Computed values

zinc-blende BP (F-43m), Mo replacing B (Mo$_\text{B}$), charge 0, 1 unpaired e⁻, defect conc. 1E20/cm³ / HSE06 (partly with r²SCAN force constants) + T-matrix and Boltzmann transport (remark: the same calculation in r2SCAN missed its lab check; leaves out scattering by the defect's spin or reorientation; rough, as its electronic state depends on the k-points; the force constants are rough) / suppression of the phonon thermal conductivity at room temperature: 74 % / added lattice thermal resistivity Δ(1/κ$_{L}$) at room temperature: 5.3 m K/kW
splitting of surface-bound SiH$_{3}$CH$_{3}$ into adsorbed SiH$_{2}$CH$_{3}$ and one hydrogen adatom on the silicon-terminated (110) face of Mo$_{3}$Si precovered with 17.0 oxygen atoms per square nanometer, surface cell area 1.35 nm² / harmonic transition-state theory on RPBE//rev-vdW-DF2 (remark: the layer has a lower arrangement that the search missed; the surface itself rearranges; counts from the reactant's rearranged layer; the top may be too high, as its layer is in a higher form than the reactant's; the search may have missed a lower arrangement of the layer; may include a further rebuilding of the surface) / decadic logarithm of the reactive sticking coefficient at 300 °C in the absence of blocking by the layer: -17.6
alpha-Al2O3 (R-3c), Hg on Al's site, charge +1, spin 1, about C3 symmetry, nucleus: Al with 6 O at 1.83 to 2.03 Å, 2.82 Å from the atom with the most spin / r²SCAN on HSE06 geometries (remark: the isotropic part lacks core polarization) / a$_{iso}$(²⁷Al): -5.54 MHz / ²⁷Al dipolar hyperfine coupling b (A$_{∥}$ = a$_{iso}$ + 2b): 0.24 MHz
adsorbate-free Cu$_{2}$O(111), etch step CH2F2(g) → CH2F (on 1 Cu) + F (on 1 Cu), with the surface's Cu-Cu and Cu-Cu formed (CH2F2 breaking its C-F bond), 1.24 nm² surface cell / r²SCAN+rVV10 (remark: the surface is metastable, as it has a lower form) / vacuum-aligned HOMO level of the starting slab: -5.20 eV / LUMO level of the slab before the etch step (E$_{vac}$ = 0): -4.31 eV / shift in the cell's outward dipole moment in the adsorbed-product state, referenced to the surface before the step: -0.02 e Å